DFT results

Ge6H14O5 (C2) (at 3 GPa) was studied in HSE06+D3, where its volume equals 10.7 Å³ per atom.

Ag2InF5 (Cmcm, no. 63) (+0.5% (010) biaxial strain) was studied in GW (G0W0 from HSE06), where its calculated band gap equals 4.57 eV.

Within PET-OMat-S (machine-learned potential), HfAl2C2 (P3m1, no. 156) (remark: without LO-TO splitting) is found to have a highest zone-center phonon of 586 cm⁻¹.

Sc2H2FBr3 (P3m1, no. 156) was studied in HSE06+D3, where its volume equals 17.3 Å³ per atom.

Ni3Sn (P6_3/mmc, no. 194) was studied in TM, where its density of states within about 0.2 eV of the Fermi level equals 0.602 states/eV per atom.

Within GW (G0W0 from r2SCAN), In7Te10 (R32) (at 4.5 GPa) is found to have a calculated smallest direct gap of 1.763 eV.

Within SevenNet-0 (machine-learned potential), K2MnFeC6N6 (Fm-3m, no. 225) (remark: without LO-TO splitting) is found to have a highest zone-center phonon of 2122 cm⁻¹.

Within hybrid DFT (HSE06), K2Mg2SbBi (P4mm) is found to have a volume of 32.8 Å³ per atom.